Computed values

In5As2P2Sb (P1, no. 1), P1 ordered phase, 56% dissimilar pairs; hybrid DFT (HSE06); energy relative to the P1 ordering with 67% unlike pairs: 1.449 meV/atom
MgIn2SeSTe2 (Cm, no. 8); hybrid DFT (HSE06); energy relative to the P1 ordering with 67% unlike pairs: 11.54 meV/atom